Computed values

Task: estimate the DFT (r2SCAN) result for the (100) surface of RbNa2NiO2 (space group I4/mmm) (6.9 Å film).
Answer: conduction band minimum below the vacuum level 1.70 eV